Compound; Space group; System; Functional; Ionization potential [eV]
trigonal I2Mg; No. 156; isolated sheet, N = 4 layers; r2SCAN+D3(BJ); 6.72
orthorhombic MoN3Y; No. 40; (100)-oriented surface, d_slab = 7.4 Å; r²SCAN; 4.67
monoclinic I3NbTe; No. 13; isolated sheet, N = 2 layers; vdW-DF3-opt1; 5.23
rhombohedral AuNSr2; No. 160; (11-20)-oriented surface, d_slab = 3.8 Å; optB88-vdW; 2.32